## Bi6ZnO8(SO4)2 (C2)
r2SCAN meta-GGA results
number of 3p electrons per sulfur atom in filled states: 1.2
occupied S 3p band center relative to the valence band maximum: -6.59 eV
number of 2p electrons per oxygen atom in filled states: 5.0
occupied O 2p band center relative to the valence band maximum: -2.79 eV

## AuTeY₄ (Pnma, no. 62)
r2SCAN meta-GGA results
net magnetic moment μ: 0.16 μB per atom

## CsBa2Br5 (P21/c)
r²SCAN+rVV10 results
ΔE_hull: 0.0 meV per atom
crystal binding energy relative to isolated atoms: 4.02 eV atom⁻¹
theoretical density: 4.56 g/cc
experimental value: CsBa2Br5 (P21/c): density = 4.48 g/cm³ (single crystal, Eu-doped)

## AlMg₄Sn (P4/mmm, no. 123), 119Sn Mössbauer spectrum
r2SCAN meta-GGA results
Sn Mössbauer shift δ (w.r.t. CaSnO₃ or SnO₂): 1.85 mm/s
Sn quadrupole splitting: -0.17 mm/s
zz component of the Sn electric-field-gradient tensor in its principal axis system: 2.05 ×10²¹ V/m²
EFG asymmetry (Sn): 0.00

## CeInOS₂ (P4/nmm, no. 129)
HSE06 hybrid DFT results
computed energy gap: 0.00 eV

## FeNiO₁₂V₄ (C2, no. 5)
r²SCAN+U results
∂E_g/∂p: -31.6 meV/GPa
computed band gap volume deformation potential: 2.09 eV
computed volume deformation potential of the minimum direct band gap: 1.78 eV
logarithmic volume derivative of the magnetic moment: -0.04
inverse volume compressibility: 66.0 GPa

## Sr2Au3Zn4In (P-4m2)
r2SCAN meta-GGA results
width of the hyperbolic region: 0.00 eV
absorptive part ε_2 of the interband dielectric function averaged from 800 to 2500 nm: 37

## C₂₆H₂₂Cu₃N₈O₁₀ (P1̄, no. 2)
r²SCAN+rVV10 results
net magnetic moment μ: 0.01 μB per atom

## TiRh3In2 (P4/mmm)
r2SCAN meta-GGA results
remark: metallic, and in good metals electrons carry most of the heat
κ_e at room temperature (Wiedemann–Franz, PBEsol): 31 W/(m·K)
Pugh's ductility index (B/G): 2.74
longitudinal wave speed c_L: 5.11 km/s
speed of sound (transverse waves): 2.53 km/s
Debye velocity: 2.84 km/s
Debye temperature θ_D: 336 K
glass limit of κ_lat: 0.89 W/(m·K)

## Tl3Bi3TiSe8 (R-3m)
r²SCAN+rVV10 results
zz component of the Tl electric-field-gradient tensor in its principal axis system: -8.95 ×10²¹ V/m²
EFG asymmetry (Tl): 0.65
zz component of the Bi electric-field-gradient tensor in its principal axis system: -4.76 ×10²¹ V/m²
EFG asymmetry (Bi): 0.40
Bi quadrupolar coupling constant C_Q (absolute value): 48.6 MHz
highest Bi NQR frequency: 7.99 MHz

## C₁₄H₁₄N₂O₄Zn (P1̄, no. 2)
r²SCAN+rVV10 results
first-neighbor distance r(H–C): 1.08 Å
first-neighbor distance r(C–O): 1.26 Å
first-neighbor distance r(N–C): 1.34 Å
first-neighbor distance r(C–C): 1.38 Å
first-neighbor distance r(Zn–O): 2.02 Å

## PCl5 (C2/m)
r²SCAN+rVV10 results
C11: 23.8 GPa
C12: 16.5 GPa
C13: 8.9 GPa
C22: 26.2 GPa
C23: 11.9 GPa
C33: 19.1 GPa

## GaPtZn (P4/nmm, no. 129)
r2SCAN meta-GGA results
bulk resistivity times mean free path along the axis where the product is largest: 10.7 ×10⁻¹⁶ Ω m²

## FeNi₂S₄ (Fd3̄m, no. 227)
r2SCAN meta-GGA results
EFG asymmetry (S): 0.00
S quadrupolar coupling constant C_Q (absolute value): 1.29 MHz
highest S NQR frequency: 0.645 MHz

## Al₇Sr₂ (P3̄m1, no. 164)
r2SCAN meta-GGA results
zz component of the Sr electric-field-gradient tensor in its principal axis system: 1.53 ×10²¹ V/m²
EFG asymmetry (Sr): 0.00
Sr quadrupolar coupling constant C_Q (absolute value): 11.3 MHz
highest Sr NQR frequency: 1.88 MHz

## InIrO₄ (I4₁md, no. 109)
r2SCAN meta-GGA results
compression modulus: 206 GPa

## C12H8CdCl2N2 (C2/c)
r²SCAN+rVV10 results
remark: elastically unstable
C11: 16.3 GPa
C12: 8.3 GPa
C13: 13.6 GPa
C22: 46.4 GPa
C23: 13.2 GPa
C33: 26.3 GPa

## Mn₃O₁₆Sn₃Te₂ (Cm, no. 8)
r²SCAN+U results
elastic shear modulus: 51.6 GPa
modulus of elasticity in tension: 134 GPa
Poisson's ratio ν: 0.30
theoretical density: 5.57 g/cc
inverse volume compressibility: 111 GPa
elastic anisotropy index Aᵁ: 0.27

## CaIr₂Si₂ (I4/mmm, no. 139)
r2SCAN meta-GGA results
first-neighbor distance r(Ir–Si): 2.39 Å
first-neighbor distance r(Ca–Si): 3.15 Å

## Cu₂FrRbTe₂ (Cm, no. 8)
r²SCAN+rVV10 results
valence-band separation E_v1 − E_v2: 0.68 eV

## As₂LaRh (R3̄m, no. 166)
r2SCAN meta-GGA results
reflectance at 450 nm: 44 %
reflectance at 550 nm: 48 %
reflectance at 633 nm: 51 %
reflectance at 650 nm: 51 %

## MgMn5O8 (I-4m2)
r²SCAN+U results
zz component of the Mg electric-field-gradient tensor in its principal axis system: -0.56 ×10²¹ V/m²
EFG asymmetry (Mg): 0.23
Mg quadrupolar coupling constant C_Q (absolute value): 2.68 MHz
highest Mg NQR frequency: 0.796 MHz

## Ba₄OSn₂ (P2₁/m, no. 11)
r2SCAN meta-GGA results
remark: elastically unstable
C46: -0.2 GPa

## ordered Sn₀.₈Ge₀.₂S (I4, no. 79)
r2SCAN meta-GGA results
ΔE_hull: 113 meV per atom
crystal binding energy relative to isolated atoms: 3.51 eV atom⁻¹
theoretical density: 4.86 g/cc
E_form (SOC): -0.330 eV atom⁻¹